Computed values

Li at a substitutional site in carbon (space group Fd$\bar{3}$m) (1 × 10²⁰ defects per cm³ in the +1 charge state, 2 unpaired spins each, lithium displaced from the lattice site on relaxation, excluding scattering by free carriers) was studied in r2SCAN + T-matrix and Boltzmann transport (remark: this method missed its lab check on dopants that give free carriers; leaves out scattering by the defect's spin or reorientation; rough, as an atom is too loosely held to be harmonic), where its mean phonon relaxation rate due to defect scattering at 4 THz equals 0.68 ns⁻¹, its mean phonon relaxation rate due to defect scattering at 6 THz equals 4.0 ns⁻¹, its mean phonon relaxation rate due to defect scattering at 8 THz equals 16 ns⁻¹, its mean phonon relaxation rate due to defect scattering at 12 THz equals 250 ns⁻¹, its mean phonon relaxation rate due to defect scattering at 16 THz equals 150 ns⁻¹ and its mean phonon relaxation rate due to defect scattering at 24 THz equals 110 ns⁻¹. Within r2SCAN + T-matrix and Boltzmann transport, a P interstitial in 4H-silicon carbide (4H polytype, +3 charge state, defect concentration 1×10²⁰ cm⁻³, free-carrier scattering neglected) (remark: this method missed its lab check on dopants that give free carriers; the defect's scattering is probably a little low) is found to have a mean phonon relaxation rate due to defect scattering at 2 THz of 0.15 ns⁻¹, a mean phonon relaxation rate due to defect scattering at 3 THz of 0.81 ns⁻¹, a mean phonon relaxation rate due to defect scattering at 4 THz of 2.9 ns⁻¹, a mean phonon relaxation rate due to defect scattering at 6 THz of 27 ns⁻¹, a mean phonon relaxation rate due to defect scattering at 8 THz of 180 ns⁻¹ and a mean phonon relaxation rate due to defect scattering at 12 THz of 150 ns⁻¹. An Al interstitial in zinc-blende GeSi (ordered cell, defect charge +1, defect density 1e20 cm⁻³, scattering by free carriers not included) was studied in PBEsol (partly with r2SCAN force constants) + T-matrix and Boltzmann transport (remark: the same calculation in r2SCAN missed its lab check on dopants that give free carriers; from a small supercell, whose images affect the defect strongly; the real, disordered material conducts heat much less well), where its mean phonon relaxation rate due to defect scattering at 0.5 THz equals 0.011 ns⁻¹, its mean phonon relaxation rate due to defect scattering at 1 THz equals 0.20 ns⁻¹, its mean phonon relaxation rate due to defect scattering at 1.5 THz equals 1.6 ns⁻¹, its mean phonon relaxation rate due to defect scattering at 2 THz equals 23 ns⁻¹, its mean phonon relaxation rate due to defect scattering at 3 THz equals 57 ns⁻¹ and its mean phonon relaxation rate due to defect scattering at 4 THz equals 43 ns⁻¹. Within r2SCAN + T-matrix and Boltzmann transport, O at a substitutional site in germanium (1×10²⁰ defects per cm³, -1 charge state, spin 1/2, O relaxed to an interstitial-like position next to its vacated site, excluding scattering by free carriers) (remark: this method missed its lab check on dopants that give free carriers; leaves out scattering by the defect's spin or reorientation; rough, as an atom is too loosely held to be harmonic) is found to have a mean phonon relaxation rate due to defect scattering at 0.5 THz of 0.37 ns⁻¹, a mean phonon relaxation rate due to defect scattering at 1 THz of 95 ns⁻¹, a mean phonon relaxation rate due to defect scattering at 1.5 THz of 70 ns⁻¹, a mean phonon relaxation rate due to defect scattering at 2 THz of 100 ns⁻¹, a mean phonon relaxation rate due to defect scattering at 3 THz of 100 ns⁻¹ and a mean phonon relaxation rate due to defect scattering at 4 THz of 42 ns⁻¹. A substitutional P impurity at the Al site in aluminum arsenide (electrically neutral, 1x10^20 defects/cc) was studied in PBEsol (partly with r2SCAN force constants) + T-matrix and Boltzmann transport (remark: the same calculation in r2SCAN missed its lab check; from a small supercell, whose images affect the defect strongly; the force constants are rough), where its mean phonon relaxation rate due to defect scattering at 0.5 THz equals 0.25 ns⁻¹, its mean phonon relaxation rate due to defect scattering at 1 THz equals 5.9 ns⁻¹, its mean phonon relaxation rate due to defect scattering at 1.5 THz equals 73 ns⁻¹, its mean phonon relaxation rate due to defect scattering at 2 THz equals 170 ns⁻¹, its mean phonon relaxation rate due to defect scattering at 3 THz equals 51 ns⁻¹ and its mean phonon relaxation rate due to defect scattering at 4 THz equals 45 ns⁻¹. Te on Si's site in diamond cubic Si (space group Fd-3m) (charge +2, no free-carrier scattering, 1e20 defects/cm³) was studied in r2SCAN + T-matrix and Boltzmann transport (remark: this method missed its lab check on dopants that give free carriers), where its mean phonon relaxation rate due to defect scattering at 1 THz equals 0.44 ns⁻¹, its mean phonon relaxation rate due to defect scattering at 1.5 THz equals 3.3 ns⁻¹, its mean phonon relaxation rate due to defect scattering at 2 THz equals 23 ns⁻¹, its mean phonon relaxation rate due to defect scattering at 3 THz equals 270 ns⁻¹, its mean phonon relaxation rate due to defect scattering at 4 THz equals 92 ns⁻¹ and its mean phonon relaxation rate due to defect scattering at 6 THz equals 81 ns⁻¹. Within r2SCAN + T-matrix and Boltzmann transport, Be on Mg's site in MgO (space group Fm-3m) (neutral, Be relaxed off the site, 1e20 defects/cm³) (remark: this method missed its lab check) is found to have a mean phonon relaxation rate due to defect scattering at 2 THz of 0.45 ns⁻¹, a mean phonon relaxation rate due to defect scattering at 3 THz of 2.3 ns⁻¹, a mean phonon relaxation rate due to defect scattering at 4 THz of 7.7 ns⁻¹, a mean phonon relaxation rate due to defect scattering at 6 THz of 71 ns⁻¹, a mean phonon relaxation rate due to defect scattering at 8 THz of 98 ns⁻¹ and a mean phonon relaxation rate due to defect scattering at 12 THz of 120 ns⁻¹. A substitutional Er impurity at the Al site in aluminum nitride (electrically neutral, 1x10^20 defects/cc) was studied in r2SCAN + T-matrix and Boltzmann transport (remark: this method missed its lab check), where its mean phonon relaxation rate due to defect scattering at 2 THz equals 12 ns⁻¹, its mean phonon relaxation rate due to defect scattering at 3 THz equals 640 ns⁻¹, its mean phonon relaxation rate due to defect scattering at 4 THz equals 210 ns⁻¹, its mean phonon relaxation rate due to defect scattering at 6 THz equals 82 ns⁻¹, its mean phonon relaxation rate due to defect scattering at 8 THz equals 88 ns⁻¹ and its mean phonon relaxation rate due to defect scattering at 12 THz equals 82 ns⁻¹. Within PBEsol (partly with r2SCAN force constants) + T-matrix and Boltzmann transport, a substitutional Ta impurity at the Si site in β-silicon nitride (space group P6$_3$/m) (1×10²⁰ cm⁻³ of defects in the +1 charge state, neglecting phonon-carrier scattering) (remark: the same calculation in r2SCAN missed its lab check on dopants that give free carriers; the defect's scattering is probably a little low; this method makes the pure crystal's conductivity far too high) is found to have a mean phonon relaxation rate due to defect scattering at 2 THz of 19 ns⁻¹, a mean phonon relaxation rate due to defect scattering at 3 THz of 380 ns⁻¹, a mean phonon relaxation rate due to defect scattering at 4 THz of 420 ns⁻¹, a mean phonon relaxation rate due to defect scattering at 6 THz of 120 ns⁻¹, a mean phonon relaxation rate due to defect scattering at 8 THz of 120 ns⁻¹ and a mean phonon relaxation rate due to defect scattering at 12 THz of 100 ns⁻¹. F on O's site in monoclinic HfO2 (space group P21/c) (threefold O site, charge -1, no free-carrier scattering, 1e20 defects/cm³) was studied in PBEsol (partly with r2SCAN force constants) + T-matrix and Boltzmann transport (remark: the same calculation in r2SCAN missed its lab check on dopants that give free carriers; the defect's scattering is probably a little low; the change in the bonds probably reaches beyond the atoms calculated; the host's anharmonic force constants fit less well than usual; sensitive to a small gap between the defect's levels), where its mean phonon relaxation rate due to defect scattering at 1.5 THz equals 4.4 ns⁻¹, its mean phonon relaxation rate due to defect scattering at 2 THz equals 15 ns⁻¹, its mean phonon relaxation rate due to defect scattering at 3 THz equals 60 ns⁻¹, its mean phonon relaxation rate due to defect scattering at 4 THz equals 71 ns⁻¹, its mean phonon relaxation rate due to defect scattering at 6 THz equals 63 ns⁻¹ and its mean phonon relaxation rate due to defect scattering at 8 THz equals 92 ns⁻¹. Within PBEsol (partly with r2SCAN force constants) + T-matrix and Boltzmann transport, a substitutional Sb impurity at the Al site in zinc-blende aluminum phosphide (space group F$\bar{4}$3m) (electrically neutral, 1x10^20 defects/cc) (remark: the same calculation in r2SCAN missed its lab check; from a small supercell, whose images affect the defect strongly; the force constants are rough) is found to have a mean phonon relaxation rate due to defect scattering at 1 THz of 10 ns⁻¹, a mean phonon relaxation rate due to defect scattering at 1.5 THz of 850 ns⁻¹, a mean phonon relaxation rate due to defect scattering at 2 THz of 81 ns⁻¹, a mean phonon relaxation rate due to defect scattering at 3 THz of 150 ns⁻¹, a mean phonon relaxation rate due to defect scattering at 4 THz of 89 ns⁻¹ and a mean phonon relaxation rate due to defect scattering at 6 THz of 67 ns⁻¹. Within r2SCAN + T-matrix and Boltzmann transport, a substitutional Ge impurity at the Ga site in β-gallium oxide (q = +1 defects at 1x10^20 cm^-3 on fourfold (tetrahedral) Ga sites, ignoring scattering from mobile carriers) (remark: this method missed its lab check on dopants that give free carriers; the defect's scattering is probably a little low) is found to have a mean phonon relaxation rate due to defect scattering at 1.5 THz of 0.18 ns⁻¹, a mean phonon relaxation rate due to defect scattering at 2 THz of 1.1 ns⁻¹, a mean phonon relaxation rate due to defect scattering at 3 THz of 5.4 ns⁻¹, a mean phonon relaxation rate due to defect scattering at 4 THz of 19 ns⁻¹ and a mean phonon relaxation rate due to defect scattering at 6 THz of 19 ns⁻¹.